Calculated properties

Compound  Symmetry  Functional  Calculated minimum direct band gap [eV]
Al7N2P3As2  No. 160  HLE16  0.234